HSE (33% exact exchange) defect energies in mass action gives ZnTe containing 10^18 Li atoms/cm³, grown at 925 °C and anion richness 1 (0 = anion-poor, 1 = anion-rich) a log10 of the p-type carrier density in 1/cm³ of 18.13, a log₁₀ solid solubility (cm⁻³) of 20.31 and a supersaturation (μ − μ_sat) of -0.759 eV.

r²SCAN+rVV10 predicts that the (1 1 0) facet of In2TeO6 [P42/mnm] has a semilocal ionization energy of 8.11 eV and a semi-local DFT electron affinity (EA) of 6.71 eV.

r²SCAN+rVV10 predicts that the (0001) facet of sodium tin chloride Na2SnCl6 [P-31m] (different surface termination) (remark: may be polar) has a surface energy γ of 0.7 J m⁻².

HSE (33% exact exchange) defect energies in mass action predicts that SnSe, doped with 10^19.03 cm⁻³ Na, grown at 380 °C with anion share 1 and 10^−2 bar of hydrogen, annealed at 250 °C (remark: in holes, at the solubility limit) has a base-10 logarithm of the doping limit per cm³ of 19.17.